Calculated properties

HfSeS in C2/m was studied in a learned potential, which relaxed it where DFT didn't, where its MLIP-optimized volume equals 28.80 Å³/atom, its MLIP formation energy of the MLIP-relaxed structure equals -1.606 eV per atom and its energy above the convex hull after relaxation with a machine-learned potential alone equals 69 meV per atom.
KNa3ThO4 in P21/m was studied in the learned potential PET-MAD, at its own relaxed structure and not DFT's, where its MLIP-optimized volume equals 16.07 Å³/atom, its MLIP formation energy of the MLIP-relaxed structure equals -2.269 eV per atom and its energy above the convex hull after relaxation with a machine-learned potential alone equals 99 meV per atom.
Within a learned potential, which relaxed it where DFT didn't, TaMo4Si2Sb in I4/mcm is found to have a MLIP-optimized volume of 15.72 Å³/atom, a MLIP formation energy of the MLIP-relaxed structure of -0.145 eV per atom and an energy above the convex hull after relaxation with a machine-learned potential alone of 210 meV per atom.
Within the learned potential PET-MAD, at its own relaxed structure and not DFT's, K2Na3Nb3O10 in Cm is found to have a MLIP-optimized volume of 12.77 Å³/atom, a MLIP formation energy of the MLIP-relaxed structure of -2.547 eV per atom and an energy above the convex hull after relaxation with a machine-learned potential alone of 78 meV per atom.
Sc2Zr3IrPt2 in Ama2 was studied in a learned potential, which relaxed it where DFT didn't, where its MLIP-optimized volume equals 19.19 Å³/atom, its MLIP formation energy of the MLIP-relaxed structure equals -0.881 eV per atom and its energy above the convex hull after relaxation with a machine-learned potential alone equals 36 meV per atom.
Ti5Ta2C2N6 in I4/mmm was studied in a learned potential, which relaxed it where DFT didn't, where its MLIP-optimized volume equals 10.32 Å³/atom, its MLIP formation energy of the MLIP-relaxed structure equals -1.354 eV per atom and its energy above the convex hull after relaxation with a machine-learned potential alone equals 111 meV per atom.
Within a learned potential, which relaxed it where DFT didn't, NbCo2Ni in P4/mmm is found to have a MLIP-optimized volume of 11.96 Å³/atom, a MLIP formation energy of the MLIP-relaxed structure of -0.173 eV per atom and an energy above the convex hull after relaxation with a machine-learned potential alone of 23 meV per atom.
Within a learned potential, which relaxed it where DFT didn't, ScZr2Pt in I-42m is found to have a MLIP-optimized volume of 20.80 Å³/atom, a MLIP formation energy of the MLIP-relaxed structure of -0.583 eV per atom and an energy above the convex hull after relaxation with a machine-learned potential alone of 96 meV per atom.
ScTiSbO6 in P312 was studied in a learned potential, which relaxed it where DFT didn't, where its MLIP-optimized volume equals 11.24 Å³/atom, its MLIP formation energy of the MLIP-relaxed structure equals -2.817 eV per atom and its energy above the convex hull after relaxation with a machine-learned potential alone equals 54 meV per atom.
Within a learned potential, which relaxed it where DFT didn't, AuZr3N2 in Cmcm is found to have a MLIP-optimized volume of 14.38 Å³/atom, a MLIP formation energy of the MLIP-relaxed structure of -1.466 eV per atom and an energy above the convex hull after relaxation with a machine-learned potential alone of 20 meV per atom.
TiPtPb in Ama2 was studied in a learned potential, which relaxed it where DFT didn't, where its MLIP-optimized volume equals 19.70 Å³/atom, its MLIP formation energy of the MLIP-relaxed structure equals -0.492 eV per atom and its energy above the convex hull after relaxation with a machine-learned potential alone equals 135 meV per atom.
Within a learned potential, which relaxed it where DFT didn't, BaRuGe in Cmcm is found to have a MLIP-optimized volume of 29.93 Å³/atom, a MLIP formation energy of the MLIP-relaxed structure of -0.427 eV per atom and an energy above the convex hull after relaxation with a machine-learned potential alone of 38 meV per atom.
Within a learned potential, which relaxed it where DFT didn't, SrTbAl4 in R-3m is found to have a MLIP-optimized volume of 21.51 Å³/atom, a MLIP formation energy of the MLIP-relaxed structure of -0.400 eV per atom and an energy above the convex hull after relaxation with a machine-learned potential alone of 30 meV per atom.
Zr5Au2O in I4/mmm was studied in a learned potential, which relaxed it where DFT didn't, where its MLIP-optimized volume equals 18.27 Å³/atom, its MLIP formation energy of the MLIP-relaxed structure equals -1.042 eV per atom and its energy above the convex hull after relaxation with a machine-learned potential alone equals 33 meV per atom.
PbNiTeO6 in P312 was studied in a learned potential, which relaxed it where DFT didn't, where its MLIP-optimized volume equals 13.01 Å³/atom, its MLIP formation energy of the MLIP-relaxed structure equals -1.093 eV per atom and its energy above the convex hull after relaxation with a machine-learned potential alone equals 25 meV per atom.
Hf2TiRe in Fm-3m was studied in the learned potential PET-MAD, at its own relaxed structure and not DFT's, where its MLIP-optimized volume equals 18.06 Å³/atom, its MLIP formation energy of the MLIP-relaxed structure equals -0.173 eV per atom and its energy above the convex hull after relaxation with a machine-learned potential alone equals 54 meV per atom.